Computed values

LDA gives Tl<sub>2</sub>TeCl<sub>6</sub> (#225) (+0.75% biaxial strain in the (001) plane) (remark: doubtful) a direction-averaged hole mass m<sub>h</sub> (harmonic mean) of 3.204 m_0.
PBE predicts that ordered Sc<sub>0.75</sub>Ga<sub>0.25</sub>N (#12) (on the lattice of Sc3InN4) has a direction-averaged hole mass m<sub>h</sub> (harmonic mean) of 0.451 m_0.
PW91 predicts that ordered Mg<sub>0.2</sub>Zn<sub>0.8</sub>Se<sub>0.6</sub>Te<sub>0.4</sub> (#160) has a direction-averaged hole mass m<sub>h</sub> (harmonic mean) of 0.252 m_0.
r2SCAN gives ordered Sn<sub>0.5</sub>Si<sub>0.5</sub>O<sub>2</sub> (#3) (+3% uniaxial strain along [100], other dimensions held) a direction-averaged hole mass m<sub>h</sub> (harmonic mean) of 4.818 m_0.
PBE+D3(BJ) predicts that ordered W<sub>0.5</sub>Mo<sub>0.5</sub>S<sub>0.5</sub>TeSe<sub>0.5</sub> (#31) (+3.6% biaxial strain in the (010) plane, other dimensions held) has a direction-averaged hole mass m<sub>h</sub> (harmonic mean) of 0.906 m_0, an E<sub>strain</sub> of 31.76 meV per atom and a mean in-plane stress (negative in compression) of 6.355 GPa.
PBE gives SrCaTi2O6 (P4/mmm) (on the lattice of SrCaZr2O6) (remark: doubtful) a direction-averaged hole mass m<sub>h</sub> (harmonic mean) of 1.358 m_0.
r2SCAN+D3(BJ) gives Hf<sub>2</sub>ZrS<sub>5</sub>Se (#156) (-0.75% biaxial strain in the (0001) plane) a direction-averaged hole mass m<sub>h</sub> (harmonic mean) of 0.328 m_0, an E<sub>strain</sub> of 1.509 meV per atom and a mean in-plane stress (negative in compression) of -1.329 GPa.
LDA gives Na3ZnCl5 (I4/mcm) a direction-averaged hole mass m<sub>h</sub> (harmonic mean) of 2.181 m_0.
rev-vdW-DF2 predicts that ordered WSe<sub>0.25</sub>Te<sub>1.75</sub> (#156) has a direction-averaged hole mass m<sub>h</sub> (harmonic mean) of 1.359 m_0.
LDA predicts that a sheet of ZnPb2O3 (remark: doubtful) has a direction-averaged hole mass m<sub>h</sub> (harmonic mean) of 0.768 m_0.
PBEsol gives high quartz (silicon dioxide) (+3% biaxial strain in the (11-20) plane) (remark: doubtful) a direction-averaged hole mass m<sub>h</sub> (harmonic mean) of 2.411 m_0.
PBEsol+D3(BJ) gives InGa3S4 (P3m1) (on the lattice of InGa3Se4) a direction-averaged hole mass m<sub>h</sub> (harmonic mean) of 0.530 m_0.
r2SCAN predicts that ordered Ge<sub>2.5</sub>Si<sub>0.5</sub>N<sub>4</sub> (#82) (+1% biaxial strain in the (001) plane) (remark: doubtful) has a direction-averaged hole mass m<sub>h</sub> (harmonic mean) of 1.472 m_0.
PBE+rVV10L gives Sn<sub>2</sub>CO<sub>6</sub> (#5) (remark: doubtful: it relaxed to a cell whose proportions differ from the given one's by over 8%) a direction-averaged hole mass m<sub>h</sub> (harmonic mean) of 3.972 m_0.
PBE gives ordered HfSn<sub>0.5</sub>Si<sub>0.5</sub>O<sub>4</sub> (#119) (-1.5% biaxial strain in the (001) plane) (remark: doubtful) a direction-averaged hole mass m<sub>h</sub> (harmonic mean) of 1.484 m_0.
GLLB-SC predicts that ferroelectric LiNbO3 (R3c) (-1.5% biaxial strain in the (11-20) plane) (remark: doubtful) has a direction-averaged hole mass m<sub>h</sub> (harmonic mean) of 2.291 m_0.
MS2 predicts that PbMg<sub>5</sub>S<sub>3</sub>Se<sub>3</sub> (#8) (at 2 GPa) (remark: doubtful) has a direction-averaged hole mass m<sub>h</sub> (harmonic mean) of 1.242 m_0.
PBEsol gives ordered AlAs<sub>0.125</sub>P<sub>0.125</sub>Sb<sub>0.75</sub> (#38) (remark: doubtful) a direction-averaged hole mass m<sub>h</sub> (harmonic mean) of 0.334 m_0.
TASK predicts that SnMgSSe (#25) (on the lattice of PbMgSSe) (remark: doubtful) has a direction-averaged hole mass m<sub>h</sub> (harmonic mean) of 0.647 m_0.
PBE+D3(BJ) predicts that ordered Mg<sub>0.5</sub>Zn<sub>0.5</sub>Cl<sub>2</sub> (#10) has a direction-averaged hole mass m<sub>h</sub> (harmonic mean) of 1.394 m_0, a polycrystalline shear modulus in the Voigt-Reuss-Hill approximation of 12.39 GPa, a Hill Young's modulus E<sub>H</sub> of 31.64 GPa and a ν (Hill average) of 0.277.
r2SCAN gives monoclinic LaScTa2Se8 (Cm, no. 8) a direction-averaged hole mass m<sub>h</sub> (harmonic mean) of 2.289 m_0.
rev-vdW-DF2 predicts that Ge<sub>2</sub>SbScSe<sub>5</sub> (#156) has a direction-averaged hole mass m<sub>h</sub> (harmonic mean) of 0.789 m_0.
GFN1-xTB (tight binding) predicts that GeSi<sub>13</sub> (#146) has a direction-averaged hole mass m<sub>h</sub> (harmonic mean) of 0.285 m_0, a polycrystalline shear modulus in the Voigt-Reuss-Hill approximation of 45.80 GPa, a Hill Young's modulus E<sub>H</sub> of 116.0 GPa, a C11 of 150.4 GPa and a C12 of 52.77 GPa.
LDA gives ScCu<sub>2</sub>InO<sub>4</sub> (#164) (remark: doubtful) a direction-averaged hole mass m<sub>h</sub> (harmonic mean) of 1.308 m_0.